{"formula": "monoclinic LiAuP2", "sg": "Cc", "xc": "DFT-r2SCAN", "enthalpy of formation [eV/atom]": -0.41}